{"compound": "ScVIr6", "space_group": "P4/mmm", "method": "PBEsol+DMFT", "largest long-lived d-shell local moment in the paramagnetic state [μB]": 0.107, "max. instantaneous d moment [μB]": 1.815, "quasiparticle mass renormalization": 1.027}
{"compound": "MnBi2Te4", "space_group": "P-1", "system": "substitutional tin impurity at the bismuth site (6-fold site), on 1 of 8 sublattice sites", "method": "PBEsol+DMFT", "remark": "not the ground state", "largest long-lived d-shell local moment in the paramagnetic state [μB]": 4.655, "max. instantaneous d moment [μB]": 4.695}
{"compound": "Hf2MnCo3", "space_group": "P63/mmc", "system": "substitutional zirconium impurity at the hafnium site, on 1 of 12 sublattice sites", "method": "PBEsol+DMFT", "remark": "not the ground state", "largest long-lived d-shell local moment in the paramagnetic state [μB]": 1.823, "max. instantaneous d moment [μB]": 2.631}
{"compound": "CoGe", "space_group": "Pnma", "method": "PBEsol+DMFT", "largest long-lived d-shell local moment in the paramagnetic state [μB]": 0.215, "max. instantaneous d moment [μB]": 1.377, "quasiparticle mass renormalization": 1.434}
{"compound": "Cs2MoCl4Br2", "space_group": "I4/mmm", "system": "substitutional potassium impurity at the cesium site, on 1 of 8 sublattice sites", "method": "PBEsol+DMFT", "largest long-lived d-shell local moment in the paramagnetic state [μB]": 1.872, "max. instantaneous d moment [μB]": 2.280}
{"compound": "Sr2MnWO6", "space_group": "P21/c", "system": "neutral vacancy on the oxygen sublattice (site 1 of 3), supercell of 40 atoms", "method": "PBEsol+DMFT", "remark": "not the ground state", "largest long-lived d-shell local moment in the paramagnetic state [μB]": 4.772, "max. instantaneous d moment [μB]": 4.796}
{"compound": "RuO3", "space_group": "P6322", "system": "substitutional phosphorus impurity at the oxygen site, on 1 of 18 sublattice sites", "method": "PBEsol+DMFT", "largest long-lived d-shell local moment in the paramagnetic state [μB]": 0.276, "max. instantaneous d moment [μB]": 1.704}
{"compound": "Ti2Cu3Al", "space_group": "Cmmm", "system": "(010) surface, 12.7 Å film", "method": "PBEsol+DMFT", "largest long-lived d-shell local moment in the paramagnetic state [μB]": 0.475, "max. instantaneous d moment [μB]": 1.762, "quasiparticle mass renormalization": 1.375}
{"compound": "MnRhSb", "space_group": "F-43m", "system": "Si substituting for Sb, 1 in 8", "method": "PBEsol+DMFT", "largest long-lived d-shell local moment in the paramagnetic state [μB]": 3.901, "max. instantaneous d moment [μB]": 3.996}
{"compound": "MnRhCoGe", "space_group": "F-43m", "system": "substitutional gallium impurity at the cobalt site, doped with 25% gallium", "method": "PBEsol+DMFT", "largest long-lived d-shell local moment in the paramagnetic state [μB]": 3.624, "max. instantaneous d moment [μB]": 3.765}
{"compound": "Ag2MoBr6", "space_group": "R-3", "system": "two-dimensional (2D) nanosheet, 1-layer", "method": "PBEsol+DMFT", "largest long-lived d-shell local moment in the paramagnetic state [μB]": 2.231, "max. instantaneous d moment [μB]": 2.646}
{"compound": "TiPtCu4", "space_group": "F-43m", "system": "substitutional tantalum impurity at the titanium site, on 1 of 4 sublattice sites", "method": "PBEsol+DMFT", "largest long-lived d-shell local moment in the paramagnetic state [μB]": 0.099, "max. instantaneous d moment [μB]": 1.647}
{"compound": "full-Heusler Co2FeSi", "system": "substitutional palladium impurity at the iron site, on 1 of 8 sublattice sites", "method": "PBEsol+DMFT", "largest long-lived d-shell local moment in the paramagnetic state [μB]": 2.554, "max. instantaneous d moment [μB]": 2.756}
{"compound": "SrB2MnO6", "space_group": "R-3", "method": "PBEsol+DMFT", "largest long-lived d-shell local moment in the paramagnetic state [μB]": 2.985, "max. instantaneous d moment [μB]": 3.178}
{"compound": "TiMn2O6(10-10) surface", "space_group": "P-31m", "system": "d_slab = 12.4 Å", "method": "PBEsol+DMFT", "remark": "not the ground state", "largest long-lived d-shell local moment in the paramagnetic state [μB]": 2.890, "max. instantaneous d moment [μB]": 3.103}
{"compound": "Co2FeAl", "space_group": "Fm-3m", "method": "PBEsol+DMFT", "largest long-lived d-shell local moment in the paramagnetic state [μB]": 2.564, "max. instantaneous d moment [μB]": 2.777}